DFT results

Mg on Hf's site near the interface of monoclinic HfO2(001) on amorphous SiO2, 1.2 Å into the monoclinic HfO2 from interface 2, at a site bonded to 7 O | HISS (remark: one site in one model; shallow levels aren't counted; a charge that is stable in HSE06 wasn't tried in r2SCAN) | stable charge q for E$_{F}$ at the VBM of monoclinic HfO$_{2}$: 2 e | stable q for E$_{F}$ = CBM of monoclinic HfO$_{2}$: -2 e